DFT results

compound	space group	case	method	average distance from each atom to its closest neighbor [Å]	avg. NN distance at the Cd site (12 neighbors) [Å]
Pt2Cd	P-3m1	on the lattice of Pt2Ag	r²SCAN	2.773	2.808